Calculated properties

Within LAK on r2SCAN geometries, an O atom (bonded to 3 Ga; 3.35 Å from the defect) at an O vacancy holding one H (charge -1; as H on metal; the missing O was bonded to 2 Ga and 1 Zn; nearest metals Zn at 1.8 Å, Ga at 1.8 Å, Ga at 2.4 Å, Ga at 3.0 Å and Ga at 3.2 Å) in amorphous Ga-Zn oxide (Ga:Zn = 2:1) (remark: such values missed their lab check; a learned potential made the glass; it may ionize in a larger cell; metals trap two of the electrons) is found to have an electric quadrupole coupling constant C_Q of the O-17 nucleus of 3.78 MHz.
BCl3 adsorbed on bare diamond(100), with symmetric dimers (2×1) (coverage 0.99 per nm², intact) was studied in r2SCAN+rVV10 (remark: a lower magnetic state wasn't used; at best metastable, as a reacted form is lower in r2SCAN+rVV10), where its net Bader charge of the adsorbate equals -0.01 e and its ΔE_vac on adsorption equals -0.10 eV.